DFT results

K2Co(SeO4)2·6H2O Tutton's salt / HSE / sizes of the largest moments within atomic spheres (Co) 2.63 μB